First-principles data

r2SCAN shifted to the HSE06 gap + SOC gives triclinic Cs4U3Mo3O20 in P1, triclinic a refractive index at long wavelengths of 1.86, an electronic permittivity of 3.44, a refractive index at 589 nm of 1.90, a birefringence at long wavelengths of 0.049, a birefringence at 589 nm of 0.038 and a Abbe number of 28.